Comparing methods with experiment: density

orthorhombic Bi4Ti3O12 (Aea2): calculated: r2SCAN+rVV10 8.09 g/cm³; r2SCANh 7.99 g/cm³; HSE06 7.9 g/cm³; r²SCAN 7.93 g/cm³ | measured: 7.85 g/cm³ (orthorhombic)
LaCuS2 (P21/c): calculated: PBEsol 5.561 g/cm³; HSE06 5.33 g/cm³; r2SCAN+rVV10 5.42 g/cm³; PBE 5.28 g/cm³; r2SCANh 5.33 g/cm³; r²SCAN 5.33 g/cm³ | measured: 5.3 g/cm³ (monoclinic, single crystal, X-ray density); 5.29 g/cm³ (monoclinic, single crystal, directly measured density)
ThCl4 (I41/amd): calculated: r2SCAN+rVV10 4.6 g/cm³; r²SCAN 4.48 g/cm³; PBE 4.36 g/cm³ | measured: 4.59 g/cm³ (tetragonal, 298 K); 4.6 g/cm³ (ThCl4 type, body-centred tetragonal, X-ray density, X-ray diffraction); 4.62 g/cm³ (298 K)
spinel Co2SiO4: calculated: PBEsol 5.323 g/cm³; r2SCAN+rVV10 5.32 g/cm³; r2SCAN+U+rVV10 5.19 g/cm³; r²SCAN 5.18 g/cm³; PBE 5.133 g/cm³; HSE06 5.17 g/cm³; r2SCAN+U 5.15 g/cm³ | measured: 5.17 g/cm³ (spinel)
Cr2GaN MAX phase: calculated: r²SCAN 6.7 g/cm³; PBEsol 7.15 g/cm³; r2SCAN+rVV10 6.77 g/cm³ | measured: 6.82 g/cm³ (hexagonal, calculated from lattice parameters)
nepheline (NaAlSiO4): calculated: r2SCAN+rVV10 2.78 g/cm³; r²SCAN 2.68 g/cm³ | measured: 2.619 g/cm³ (nepheline, hexagonal); 2.6 g/cm³ (nepheline)
fluorite-type LuH2 (Fm-3m): calculated: PBEsol 9.617 g/cm³; r2SCAN+rVV10 9.54 g/cm³; r²SCAN 9.45 g/cm³; PBE 9.302 g/cm³ | measured: 9.22 g/cm³ (fluorite)
Na3Li3Fe2F12 (Ia-3d): calculated: r2SCAN+U 3.06 g/cm³; r²SCAN 3.07 g/cm³ | measured: 2.995 g/cm³ (garnet, powder, experimental density, not X-ray)
Sm2Te3 (Pnma): calculated: r2SCAN+rVV10 7.23 g/cm³; r²SCAN 7.1 g/cm³; LDA 7.628 g/cm³; HSE06+D3 7.63 g/cm³ | measured: 7.31 g/cm³ (orthorhombic)
NbAs (I41md): calculated: vdW-DF3-opt2 7.98 g/cm³; PBEsol 8.125 g/cm³; LDA 8.245 g/cm³; r²SCAN 7.92 g/cm³; PBE 7.86 g/cm³; r2SCAN+rVV10 7.99 g/cm³ | measured: 7.93 g/cm³ (tetragonal)
YOF (R-3m): calculated: r2SCAN+rVV10 4.84 g/cm³ | measured: 5.23 g/cm³ (rhombohedral, powder, X-ray density, X-ray diffraction)
hcp Tc (P63/mmc): calculated: r2SCAN+rVV10 11.51 g/cm³; PBE 11.29 g/cm³; PBEsol 11.63 g/cm³; r²SCAN 11.45 g/cm³ | measured: 11.46 g/cm³ (293 K, macroscopic); 11.5 g/cm³ (at STP); 11400 kg/m³, or 11.4 g/cm³ (hcp)